* O3PbZr in Imma, No. 74, Au_Pb, 1/8 substitution: AM05 (remark: doubtful: the moment doesn't fit the electron count, so bands are partly filled on this k-mesh) total spin magnetic moment of the cell 0.764 Bohr magnetons, largest on-site spin moment 0.202 Bohr magnetons
* Al2As4Ga5Sb3 in P1, No. 1, neutral Sb_Al (next to 3 As and 1 Sb), 42-atom simulation cell, with respect to the elemental phases: DFT-HSE06 (remark: doubtful: it includes the strain energy of another functional's geometry) formation energy E_f 2.4 eV
* MnSi2Zr6 in P31m, No. 157, neutral V_Si, 27-atom supercell: r2SCAN+rVV10 DOS within ~0.4 eV of E_F 1.013 states/eV per atom
* AgCu9 in Cmmm, (100) surface, 7.3 Å film: MS-B86bl electron work function 4.3 eV